First-principles data

In2Ga2Al3As7 (I-4m2) | PET-OMAD-S (machine-learned potential) | ΔEf: -0.32 eV per atom
BaLi2SnSe4 (P-42c) | DFT (PBE) | ΔEf: -1.03 eV per atom